Calculated properties

compound, space group, system, theory, calculated minimum direct band gap [eV]
In1 Na4 S8 Sc1 Y2, "C2/m, no. 12", +1% biaxial strain in the (100) plane, GGA-PBEsol, 1.109